Computed values

When the nearest metal to an H on metal at interstitial H (charge -1) in amorphous multicomponent oxide with In, Ga and Zn cations in a mole ratio of 1:2:1 is calculated with HSE06 ΔSCF on r2SCAN geometries (remark: not checked against measurements; a learned potential made the glass; without the cell's charged background, about 0.2 eV higher per unit of positive charge; most sites include a lasting rearrangement of the glass; most sites probably have a lower form), the ΔEB(Zn 2p) relative to the Zn average in the defect-free film (minimum of 12 Zn sites) is -0.52 eV, the Zn 2p core-level shift (CLS) from the mean Zn 2p BE of the defect-free film, maximum across the 12 sites that are Zn is 0.44 eV, the average Zn 2p BE shift for the 9 sites with 3 O and 1 H nearest neighbors (vs. the Zn mean in the defect-free film) is -0.03 eV and the average Zn 2p BE shift for the 3 sites with 4 O and 1 H nearest neighbors (vs. the Zn mean in the defect-free film) is -0.15 eV.
When an erbium atom occupying a magnesium lattice site (Er_{Mg}) in ordered Mg0.75Cd0.25Te [P-43m, #215] (atomically ordered alloy) is calculated with G₀W₀@r2SCAN + r2SCAN+rVV10 relaxation energies (remark: the carriers may be the host's own; spin-orbit coupling matters here, and is left out; the host's gap may be too narrow; not converged with the cell's size; not checked against measurements; 4f levels left out), the (+1/-1) charge transition level above the VBM is 2.86 eV.
When polar o-HfO2 with 6.25% of the cations replaced by La and 1.56% of the O sites left vacant as compensation (biaxially strained (-2%) (111) film, single Hf30La2O63 SQS, coherent polarization reversal, O-crossing path through Pbcm (cation planes traversed)) is calculated with r²SCAN (remark: the same calculation in r2SCAN+rVV10 missed its lab check; real films switch at far lower fields), the forward-switching intrinsic Ec, from the steepest gradient of the energy–polarization path is 16.5 MV/cm and the ideal coercive field from the steepest point of the switching energy profile, backward is 17.1 MV/cm.
We ran DD-RSH-CAM + a hydrogenic model with r2SCAN's band mass on an erbium atom occupying a magnesium lattice site (Er_{Mg}) in ordered Mg0.125Zn0.875Se [F-43m, #216] (atomically ordered alloy) (remark: this method missed its lab check; 4f levels left out) and found that its (+1/0) charge transition level above the VBM is 3.18 eV and its (+1/0) charge transition level below the CBM is 0.02 eV.
When an O atom (neighbours Ga at 1.86 Å (which has 4 O), Ga at 2.09 Å (4 O), In at 2.17 Å (6 O), In at 2.33 Å (6 O); 2.36 Å from the defect) at an O vacancy (charge 0; the missing O was bonded to 1 In and 2 Ga; nearest metals In at 1.5 Å, Ga at 1.6 Å, Ga at 2.4 Å, Zn at 2.7 Å and In at 3.4 Å) in amorphous In-Ga-Zn oxide (In:Ga:Zn = 3:1:1) (1 eV broadening, energy scale calibrated to ZnO's measured peak) is calculated with r2SCAN with half a core hole (remark: such values missed their lab check; a learned potential made the glass), the rising-edge energy at 0.25 Mb in the O K-edge absorption spectrum is 532.25 eV, the centroid energy of the O K-edge absorption spectrum between 528 and 548 eV is 538.47 eV, the oxygen K-edge absorption peak energy (1st of 2 peaks) is 534.4 eV and the energy of the 2nd of 2 maxima in the oxygen K-edge X-ray absorption spectrum is 538.9 eV.
We ran r2SCAN ΔSCF on r2SCAN+rVV10 geometries on a surface O atom (bonded to H and 3 Hf; donating an H bond to Cl; 1.1 Å below the adsorbate-free surface's top heavy atom) beside reacted SiMeCl3 (split into CH3Cl2Si (on Hf and O) and Cl (on Hf)) on hydroxylated (-111) surface of monoclinic HfO2 with 2.3 terminal and 2.3 bridging OH groups per nm² (areal coverage of 0.76 per square nanometer) (remark: its lab check passed, but had no case like this; other products may be lower) and found that its binding energy Eb of the oxygen 1s level with respect to the vacuum level of the surface without adsorbates (calibrated to one measured line) is 536.89 eV, its O 1s core-level shift with respect to the substrate line is 1.68 eV, its initial-state component of the O 1s binding energy shift with respect to the substrate line is 0.84 eV and its relaxation contribution to the O 1s chemical shift with respect to the substrate peak is 0.84 eV.
We ran r2SCAN+rVV10 on the band of the bend of CH bonded to two C and Ru (mixed with the C-C stretch of CH bonded to two C and Ru; the 5th highest in wavenumber of 7 such; 2 modes per cell) at the reacting site after the step RuCp2 → Ru(C5H5)* + C5H5* on Ru(0001) with a (2×2) O adlayer at quarter-monolayer coverage in hcp hollows (slab model with a cell area of 1.0 nm²) (remark: such values missed their lab check in r2SCAN+rVV10; the product may have lower forms) and found that its ω_harm (intensity-weighted mean) is 956 1/cm and its harmonic frequency with H replaced by D is 745 1/cm.
When an ordered monolayer of the alcohol C10H5F17O (R-OH → RO* + ½ H2, R = 1H,1H,2H,2H-perfluorodecyl) on Cu(111) (clean surface) (grafting density 3.64 molecules/nm², 2 per simulation cell) is calculated with r2SCAN+rVV10 on rev-vdW-DF2 geometries (remark: this kind of calculation missed its lab check; such changes were mostly too negative), the work function change upon coating is 0.72 eV.
We ran r²SCAN on V_Ge near the interface of HfO2/SiO2 on Si0.75Ge0.25(001) strained to Si (Si0.75Ge0.25 side of interface 4 (lower (001) face, against SiO2), 7.3 Å deep, coordinated by 1 Ge + 3 Si) (remark: one site in one model; shallow levels aren't counted; the defect moves or rebonds away from this site) and found that its thermodynamically stable charge state for EF at the Si0.75Ge0.25 valence band maximum is 0.00 e and its lowest-energy charge state with the Fermi level at the Si0.75Ge0.25 CBM is -2 e.
When an As dangling bond (backed by one As, one Ga and one In) with added OH near the interface of Al2O3 on As-terminated In0.5Ga0.5As(001) (1.3 Å into the In0.5Ga0.5As from interface 2, the lower As-terminated (001) face of In0.5Ga0.5As against Al2O3) is calculated with HISS (remark: one site in one model; the site was built around H, so may be tight; a lower structure may be missing; the passivant doesn't stay bonded at the defect; the defect moves or rebonds away from this site; its depth differs with its charge; not checked against measurements), the Eb (positive if bound) relative to an isolated OH radical at fixed charge -1 is 2.65 eV, the binding energy of OH relative to the free radical (positive = bound), Fermi energy at the In0.5Ga0.5As gap centre is 3.30 eV and the binding energy (bound if positive) w.r.t. the free OH radical, n-type limit with EF at the CBM of In0.5Ga0.5As is 3.72 eV.
We ran r2SCAN+rVV10 on rev-vdW-DF2 geometries on an ordered monolayer of the thiol C12H26S (R-SH → RS* + ½ H2, R = dodecyl) on pristine (100) face of TiC (remark: not checked against measurements; a small difference, which magnifies errors) and found that its differential reaction energy per molecule from 3.57 to 4.29 molecules/nm² (negative = favorable) is -0.5 eV and its differential reaction energy per molecule from 4.29 to 5.36 molecules/nm² (negative = favorable) is -1.3 eV.
When the monoclinic-phase (P21/c) HfO2 (001) capacitor with shorted O-terminated IrO2(100) top and bottom electrodes (8 cation planes thick, clamped to the polar phase's lattice, twofold axis a along the polar phase's long axis, rutile IrO2 strained to fit the film, abrupt single-domain model) is calculated with r2SCAN+rVV10 (remark: not checked against measurements; the electrode is strained by up to 5.1%; an electrode reconstructed), the polarisation perpendicular to the film for its central atomic structure at E = 0, relative to Fm-3m fluorite is 1.3 μC/cm², the electric flux density D at mid-thickness of the film is 2.0 μC/cm² and the out-of-plane strain at the film center relative to bulk with the same in-plane lattice parameters is 0.4 %.
When nitrogen on the oxygen site with added hydrogen near the interface of a-SiO2 on a-InGaZnO4 (depth in a-InGaZnO4 = 6.5 Å, relative to interface 1) is calculated with r²SCAN (remark: one site in one model; includes a wider rearrangement of the stack; an unsure charge correction; the passivant doesn't stay bonded at the defect; binding against interstitial H probably comes from the glass's unlike sites, not an attraction; not checked against measurements), the Eb(H) referenced to H interstitial 6.0 Å inside a-InGaZnO4, bound > 0, EF = midgap of a-InGaZnO4 is 0.33 eV.
We ran ωB97M-V/SMD//B3LYP-D4 with 12 explicit outer waters on [Y(C6H5O2)(H2O)6]2+ in water (dodecahedral, singlet, ligand bound by 1 phenolic O and 1 phenolic OH, protonated at coordinated phenolic O; ligand, in any protonation state: catecholate) and found that its total IAO charge on the outer water molecules is 0.54 e.
When EtOH adsorbed on GaN(0001), with H on three in four of the top Ga atoms (intact molecule, surface coverage 0.95 nm^-2) is calculated with RPBE-D3//r2SCAN+rVV10 (remark: not checked against measurements; the slab has an unscreened polarization field), the E_ads (negative for stable adsorption) is -1.29 eV.
We ran DD-PBE0 on HSE06 geometries on an aluminum–nitrogen defect pair (Al_{Si}–N_{O}) in hafnon (HfSiO4) (charge +1, spin 1/2, about C1 symmetry, nucleus: Hf with 8 O at 2.04 to 2.42 Å, 3.32 Å from the atom with the most spin) (remark: this charge is never the stable one; the isotropic part lacks core polarization) and found that its A_iso(¹⁷⁷Hf) is 7.58 MHz and its ¹⁷⁷Hf anisotropic hyperfine parameter b (A∥ = a + 2b) is 1.12 MHz.